Simulation summary

According to DFT (r2SCAN), a substitutional Ge atom in body-centered cubic V (sublattice concentration 1/32) has a length of lattice vector a of 2.987 Å, an average distance from the dopant site to its 8 nearest neighbors of 2.646 Å and a relative change in volume per atom of 0.081 %.

According to HSE06+D3, a sheet of In₂SeS (space group Pmn2₁) (2L) has a theoretical band-gap energy of 2.07 eV.